Simulation summary

Within r²SCAN ΔSCF on HSE06 geometries, a Hf atom (bonded to 7 O at 2.02 to 2.71 Å; bonded to the added O; 1.6 Å into the amorphous HfO2 from the interface) at interstitial O (charge 0; 1.8 Å into the amorphous HfO2 from the interface) in a stack of a-HfO2/a-SiO2 stack (remark: atoms' shifts narrowly missed their lab check; one small model of the interface; includes a wider rearrangement of the stack; atoms move off their sites; the frozen core made Hf's shifts 21% too large in test molecules) is found to have an EB(Hf 4f, with defect) − EB(Hf 4f, same atom without defect) of 0.19 eV.